Simulation summary

crystal & space group & case & functional & remark & result & measured \\
\hline
AgBa₂O₄ & I4/mmm, #139 & (001) slab, 19.3-Å-thick slab & r2SCAN-L & - & density of states N(E) averaged over approximately E_F ± 0.2 eV 0.272 states/eV per atom & - \\
RbNaHg2Br6 & R-3 & (11-20) surface, 10.7 Å film & HSE06 & doubtful: the cells may differ in a second way, such as a distortion that only some of them made, so their differences needn't come from the stated change & IP 7.5 eV & - \\
Ag2SiTe3 & Cc & (010) surface, 13.3 Å film & HISS+SOC & - & computed smallest direct gap 1.599 eV & - \\
LuScTaNbO8 & P2 & - & PBEsol & doubtful & conduction-band effective mass 2.25 mₑ & - \\
SnPtU & P6̄2m, #189 & (101̄0) slab, 6.3-Å-thick slab & PBEsol & - & γ_surf 1.4 J/m² & - \\
Sn₂Ga₂Au₅ & P1̄, #2 & - & r2SCAN & - & compression modulus 89 GPa & - \\
YbBr₂ & Pbcn, #60 & (010) slab, 8.1-Å-thick slab & HSE12s & - & IP 6.6 eV & - \\
V₂Ti₂C₃ & C2/m, #12 & (001) slab, 9.9-Å-thick slab & PBEsol & - & work function Φ 3.7 eV & - \\
Al₂Ag₃NaB₂S₈ & C2, #5 & - & HSE06 & - & computed band-gap energy 3.4 eV & - \\
Zn₃Ti₉C₂N & P3̄m1, #164 & - & r2SCAN & - & density of states N(E) averaged over approximately E_F ± 0.4 eV 0.600 states/eV per atom; mixing enthalpy with respect to Pm3̄m Ti₃ZnN and Pm3̄m Ti₃ZnC -2.020 meV per atom & - \\
Ir₂RuSi₂ & P3̄m1, #164 & - & r2SCAN & - & density of states N(E) averaged over approximately E_F ± 0.2 eV 0.508 states/eV per atom & - \\
Co4Pt3Ni & Immm & - & PBEsol & - & compression modulus 247 GPa & - \\
Cu₇Pt₅ & C2/m, #12 & - & PET-OMat-S (machine-learned potential) & - & polycrystalline shear modulus in the Voigt-Reuss-Hill approximation 53.47 GPa; E_VRH 145.9 GPa; Poisson's ratio (Voigt–Reuss–Hill average) 0.365; longitudinal wave speed c_L in a polycrystal 4.165 km/s; polycrystalline shear wave velocity 1.922 km/s; Debye temperature Θ_D from the average sound velocity 270.2 K & - \\
ReO₃ & P6/mmm, #191 & (101̄0) slab, 6.2-Å-thick slab & HSE12s+SOC & - & computed band-gap energy 0.0 eV & bulk ReO3 (phase not stated): band gap 0 eV (metallic, no gap) \\
YTi2Rh2 & I4/mmm & - & PET-OMAD-S (machine-learned potential) & - & E_f -0.7 eV/atom & - \\
Sn₃TeSe₃ & P2₁/m, #11 & (001) slab, 11.6-Å-thick slab & PBEsol & - & computed band-gap energy 0.0 eV & - \\
Zn₄Mg₆Ba & P6̄m2, #187 & neutral Mg vacancy (11-fold site), relative to the pure elements, supercell of 33 atoms & PBEsol & - & formation energy 1.4 eV & - \\
YZr3 & P63/mmc & (10-11) surface, 7.7 Å film & WC & - & computed band-gap energy 0.0 eV & - \\
CaCo4In6 & I-42m & (001) surface, 9.5 Å film & r2SCAN & - & average nearest-neighbor distance ⟨d_NN⟩ 2.605 Å; film thickness t from the outermost nuclear positions 9.157 Å; min. internuclear distance 2.313 Å & - \\
CoCaLiH₆ & F4̄3m, #216 & (110) slab, 9.4-Å-thick slab & r2SCAN & - & IP 5.1 eV & - \\
Sn₂Mg₂GeO₈ & C2/m, #12 & Sb incorporated on the Sn sublattice, 1 out of 4 & r2SCAN+D3(BJ)-ATM & - & substitutional energy 2.3 eV & - \\
Y₄N₂STe₂ & C2/m, #12 & (110) slab, 11.1-Å-thick slab & PBEsol & - & γ_surf 0.8 J/m² & - \\
In₂TlRbCl₄ & P2/m, #10 & Cs incorporated on the Rb sublattice, 1 out of 4 & LDA & doubtful: it includes the strain energy of another functional's geometry & substitutional energy 0.0 eV & - \\
CdZn7S6Se2 & P1 & neutral Zn vacancy (site 5 of 7), 32-atom cell, from the pure elements & HSE06 & doubtful: it includes the strain energy of another functional's geometry & formation energy 4.2 eV & - \\
VRbN₂ & I4̄2d, #122 & - & r2SCAN & - & hole effective mass (harmonic mean over directions) 0.442 mₑ & - \\
Al₂Au₄ScMg & R3̄m, #166 & neutral Au-on-Sc antisite defect, 32-atom supercell & PBEsol & - & density of states N(E) averaged over approximately E_F ± 0.4 eV 0.333 states/eV per atom & - \\
BaHg2 & Imma & (110) surface, 10.8 Å film & PBEsol & - & computed band-gap energy 0.0 eV & - \\
ZrHfCTe & P3̄m1, #164 & (112̄0) slab, 3.5-Å-thick slab & rev-vdW-DF2 & - & work function Φ 4.1 eV & - \\
Ti6CoSe2 & P31m & neutral Co-on-Ti antisite (12-fold site), 27-atom cell, from the pure elements & r2SCAN & - & formation energy 1.4 eV & - \\
Ta₂BP & P6₃/mmc, #194 & (112̄0) slab, 6.6-Å-thick slab & vdW-DF2 & - & density of states N(E) averaged over approximately E_F ± 0.2 eV 0.582 states/eV per atom & - \\
CuIr₂Ta & P4/mmm, #123 & Hf incorporated on the Ta sublattice, 1 out of 8 & LDA & - & density of states N(E) averaged over approximately E_F ± 0.4 eV 0.272 states/eV per atom & - \\
NdTe3 & Cmcm & - & r2SCAN+D3(BJ) & - & magnetic moment per atom 0.8 μB/atom & - \\